When Mo₃Co₂NiSi₃ (P3m1, no. 156) is calculated with BEEF-vdW, the theoretical band gap E_g is 0.00 eV. We ran DFT (LDA) on C5H11NO2 (P21/c) (at 4 GPa) and found that its theoretical band gap E_g is 5.70 eV.